Computed values

Compound  Space group  Case  Functional  Result
CdHgSSe  Pmn21  neutral S-on-Se antisite, 32-atom cell  HISS  calculated widest band gap in the vicinity of the Fermi level 1.315 eV; calculated energy separation between the highest filled and lowest empty states 1.315 eV
InSnSr₂ (110) surface  Fm-3m, No. 225  5.6 Å film  r²SCAN  mean nearest-neighbour distance 3.420 Å; film thickness measured between the outermost atomic centers 3.330 Å; smallest interatomic separation 3.403 Å
GaIn₅P₄Sb₂  Pm, No. 6  substitutional Sn on the In site (site 1 of 5), 1 in 10  r²SCAN  a 7.478 Å; lattice constant b 4.303 Å; unit cell dimension c 10.46 Å; average bond length at the dopant site (4 nearest neighbors) 2.611 Å; per-atom volume change ΔV/V0 1.201 %
CuIn  C2/m  Ge substituting for In (next to 6 Cu and 6 In), 1 in 15  GGA-PBEsol  substitution energy 0.3 eV
ScNi2Al  Fm-3m  (110) surface, 4.2 Å film  HSE  workfunction 3.4 eV
BeCdSnPbAs4  I-4  -  GGA-PBEsol  formation enthalpy 0.0 eV/atom
Al₆Cu₇  R-3m, No. 166  -  r2SCAN+D3(BJ)  average volume per atom 13 Å³/atom
CHf₂N₅Nb₄  P3m1, No. 156  neutral antisite N on the C sublattice, 48-atom cell  GGA-PBEsol  electronic density of states near the Fermi level (within about 0.4 eV) 0.313 states/eV per atom